formula  symmetry  system  theory  remark  result
SrLaAg2Ge2(11-20) surface  P-3m1  slab thickness = 4.5 Å  r2SCAN+SOC  doubtful  density of states within about 0.2 eV of the Fermi level 0.764 states/eV per atom
SrPtGa(11-20) surface  P-6m2  slab thickness = 4.3 Å  MGGAC  doubtful  density of states within about 0.2 eV of the Fermi level 0.470 states/eV per atom
Sc6SiTe5  C2/m  (010) surface, 6.1 Å film  DFT-PBEsol  -  density of states within about 0.2 eV of the Fermi level 0.568 states/eV per atom
NbPt2(110) surface  I4/mmm  slab thickness = 11.9 Å  vdW-DF-cx  -  density of states within about 0.2 eV of the Fermi level 0.568 states/eV per atom
hexagonal vanadium diboride(10-11) surface  -  slab thickness = 11.7 Å  DFT (LDA)  -  density of states within about 0.2 eV of the Fermi level 0.375 states/eV per atom
Mg3HfNi4  P4/mmm  -  DFT-PBEsol  -  density of states within about 0.2 eV of the Fermi level 0.671 states/eV per atom
CoCu7(010) surface  P21/m  slab thickness = 6.2 Å  DFT-HSE06  -  density of states within about 0.2 eV of the Fermi level 0.259 states/eV per atom; spin polarisation near the Fermi level -7.64 %
InAl5(110) surface  P4/mmm  slab thickness = 6.3 Å  GAM  doubtful  density of states within about 0.2 eV of the Fermi level 0.409 states/eV per atom
Ti4In2C(001) surface  I41/amd  slab thickness = 6.4 Å  r2SCAN+rVV10  -  density of states within about 0.2 eV of the Fermi level 0.889 states/eV per atom
Sr6PtBi2(10-10) surface  P-62m  slab thickness = 22.9 Å  DFT-PBEsol  -  density of states within about 0.2 eV of the Fermi level 0.711 states/eV per atom
LaCo2(11-20) surface  P6/mmm  slab thickness = 5.8 Å  PBEsol+SOC  -  density of states within about 0.2 eV of the Fermi level 1.471 states/eV per atom; largest spin moment on one atom 1.272 μB; largest orbital moment on one atom, in size 0.116 μB
Mg3Au2Ag2  R-3m  -  vdW-DF3-opt1  -  density of states within about 0.2 eV of the Fermi level 0.288 states/eV per atom
BaPdSn3  I4mm  (100) surface, 4.9 Å film  DFT-PBEsol  -  density of states within about 0.2 eV of the Fermi level 0.842 states/eV per atom
Y2TeSe(110) surface  P4mm  slab thickness = 8.7 Å  LDA+SOC  -  density of states within about 0.2 eV of the Fermi level 0.477 states/eV per atom
CaLaNiCu(010) surface  Amm2  slab thickness = 5.9 Å  DFT-PBEsol  -  density of states within about 0.2 eV of the Fermi level 0.871 states/eV per atom
Y4AsTe3  I4/mmm  -  DFT-r2SCAN  -  density of states within about 0.2 eV of the Fermi level 0.413 states/eV per atom
Hf4RuRh3(100) surface  I4/mmm  slab thickness = 4.5 Å  HISS  -  density of states within about 0.2 eV of the Fermi level 0.491 states/eV per atom
Ge3Se4(110) surface  C2/m  slab thickness = 14.3 Å  DFT-PBEsol  -  density of states within about 0.2 eV of the Fermi level 0.261 states/eV per atom
BaPt2In  P63/mmc  (10-10) surface, 8.0 Å film  DFT-HSE06  doubtful  density of states within about 0.2 eV of the Fermi level 0.564 states/eV per atom
Zr2TiNbN4  P4mm  -  DFT-r2SCAN  -  density of states within about 0.2 eV of the Fermi level 0.355 states/eV per atom
Ti4C(10-11) surface  R-3m  slab thickness = 10.3 Å  DFT-r2SCAN  -  density of states within about 0.2 eV of the Fermi level 0.969 states/eV per atom
elemental sodium  Im-3m  -  WC  -  density of states within about 0.2 eV of the Fermi level 0.468 states/eV per atom; mean Fermi velocity 10.59 10⁵ m/s
BaMgAu2Zn(100) surface  I-4m2  slab thickness = 4.3 Å  HISS  -  density of states within about 0.2 eV of the Fermi level 0.348 states/eV per atom
PdIn2  I4/mcm  -  WC  doubtful  density of states within about 0.2 eV of the Fermi level 0.367 states/eV per atom